Simulation summary

Calculations on antisite N on the Al sublattice in aluminum nitride AlN (charge +1, spin 1/2, about Cs symmetry, nucleus: N with 3 Al at 1.81 to 1.82 Å, 2.53 Å from the atom with the most spin) with HSE06 yield a nitrogen-14 hyperfine interaction tensor eigenvalue closest to zero of 8.51 MHz, a ¹⁴N HFC principal value A_ii (second largest in magnitude) of 8.53 MHz, a largest-magnitude principal value of the ¹⁴N hyperfine tensor of 23.0 MHz and a core spin-polarisation contribution to the ¹⁴N Fermi contact term of -4.44 MHz. With PW6B95-D3(BJ)//ωB97X-D3(BJ), we obtain for an intermediate of the gas-phase oxidative addition RhCp(CO) + CH4 → RhH(CH3)Cp(CO) (singlet, both breaking and forming bonds present) (remark: not checked against measurements) a 298 K enthalpy referenced to the isolated reactants of -43.6 kJ/mol. Calculations on the reaction CH2CHCCH* → CH2CHCC* + H* on Al/Rh-terminated RhAl(110) with optB88-vdW//rev-vdW-DF2 (remark: not checked against measurements) yield a ΔE_rxn (species adsorbed separately) of 0.33 eV. With scalar-relativistic ωB97M-V, we obtain for a single gas-phase pair of neutral In and Pb atoms (lowest electronic state found, relative to the separated-atom limit) (remark: not checked against measurements; lacks spin-orbit coupling, which matters here) an E_int at R = 1.2 Å of 146.2 eV, an E_int at R = 1.3 Å of 94.72 eV, an E_int at R = 1.4 Å of 61.54 eV, an E_int at R = 1.5 Å of 40.13 eV, an E_int at R = 1.6 Å of 26.17 eV and an E_int at R = 1.8 Å of 10.86 eV. Calculations on the reaction H2O* → OH* + H* on Rh(211) with rev-vdW-DF2 yield a breaking O-H bond distance at the TS of 1.38 Å, a magnitude of the imaginary frequency at the transition state in the rigid-slab approximation of 1270 cm^-1, a transition-state net Bader charge of the adsorbate of -0.27 e and a zero-point energy contribution to the forward activation barrier of -0.23 eV. With r2SCAN, we obtain for a Zn atom (bonded to 5 O; to 4 O without the defect; 3.89 Å from the defect) at interstitial H (charge -1; as a hydroxyl; nearest metals Zn at 2.3 Å, Zn at 2.5 Å, In at 2.6 Å, In at 2.6 Å and In at 2.9 Å) in amorphous In-Ga-Zn-O (In:Ga:Zn = 3:1:2) (remark: such values missed their lab check; a learned potential made the glass; it may ionize in a larger cell; metals trap two of the electrons, and in HSE06 such forms are almost never as stable as charge +1) a ⁶⁷Zn NMR quadrupolar coupling parameter C_Q of -11.5 MHz and an asymmetry η_Q of the quadrupole coupling tensor of 0.53. Calculations on breakdown of CH₃CO already adsorbed on molybdenum (111) into CH₃* and CO* with harmonic transition-state theory on rev-vdW-DF2 (remark: this method missed its lab check on barriers) yield a log10(k_f/s⁻¹) at 200 °C of 6.8, a log10(k_f/s⁻¹) at 300 °C of 8.0, a log10(k_f/s⁻¹) at 400 °C of 8.8 and a log10 of the reverse reaction rate per site in s⁻¹ at unit coverages and 300 °C of 3.4. With CCSD(T)//ωB97X-D3(BJ), we obtain for the gas-phase dissociation TaCl2(NMe2) → TaCl(NMe2) + Cl (remark: not checked against measurements; a ground state's spin is unsure) a bond strength (BDE, 0 K) of 4.81 eV. Calculations on anatase TiO2 with 5 Ge for Ti in 8 formula units (one quasi-random cell, stress-free, space group P2) with HSE06 on r²SCAN+rVV10 geometries (remark: not checked against measurements) yield a calculated energy gap of 4.41 eV. Calculations on the O self-interstitial in α-quartz SiO₂ [#154] (net magnetization 1 μB (q = -1), 0 μB (q = -2), metastable geometry for q = -2) with HSE06 + one-dimensional multiphonon theory (remark: from an extrapolated curve; other routes probably dominate; such values missed their lab check badly, and real capture can be far faster) yield a direct nonradiative multiphonon hole capture cross section at T = 300 K, initial charge state -2 of 2e-24 cm², a direct nonradiative multiphonon hole capture cross section at T = 450 K, initial charge state -2 of 1.5e-23 cm², a direct multiphonon hole capture coefficient at 300 K for the defect in charge state -2 of 1.1e-17 cm³/s and an E_a of the hole-capture cross-section σ_p(T) around 300 K (initial charge state q = -2) of 0.10 eV. With optB88-vdW//rev-vdW-DF2, we obtain for Si₂H₆* dissociation to SiH₃SiH₂* and H* on Mo/Si-terminated t-MoSi₂(110) (remark: the same calculation in rev-vdW-DF2 missed its lab check; it probably has a faster way to split) an apparent activation energy relative to the gas-phase reactant of -1.13 eV. Calculations on Sb on Ge's site at the I3 (T2) stacking fault on (0001) in Ge [P63/mmc] (charge +1) with r²SCAN (VASP) (remark: not checked against measurements) yield a ΔE_seg (site adjacent to the fault plane, nearest position, negative = segregation favored) of 0.008 eV.